Computed values

Crystal; Symmetry; System; Theory; Result
ZrHfN2; P4/mmm, #123; -; vdW-DF3-opt1; "average DOS within approximately ±0.2 eV of the Fermi level 0.311 states/eV per atom; mean carrier speed at the Fermi energy 10.01 10⁵ m/s; ΔE relative to P63/mmc 43.46 meV/atom"
NiSe; R-3m, #166; lattice fixed to that of NiTe; DFT-HSE06; "average DOS within approximately ±0.2 eV of the Fermi level 0.593 states/eV per atom; mean carrier speed at the Fermi energy 4.793 10⁵ m/s"